{"formula": "orthorhombic Mn₂Fe₅Co", "sg": "Amm2, orthorhombic", "xc": "PET-OMat-S (machine-learned potential)", "Voigt–Reuss–Hill shear modulus [GPa]": 80.21, "Hill-averaged Young's modulus [GPa]": 207.0}